First-principles data

amorphous Al2O3 with 7.2 OH/nm², WF6 adsorbed on a full inhibitor layer of bis(dimethylamino)dimethylsilane (bound by SiMe2(NMe2)2 + H* → SiC4H12N* + C2H7N; 1.8 per nm²), less one molecule per cell,, 1.11 nm² cell, gas at 10 Pa by transition-state theory on optB88-vdW//r2SCAN+rVV10 (remark: not checked against measurements; one patch of a glass that a learned potential made; the slab has a lower form; with estimated vibrations) -> log10 of the equilibrium fractional coverage by the intact molecule, ignoring reactions (400 °C) -7.2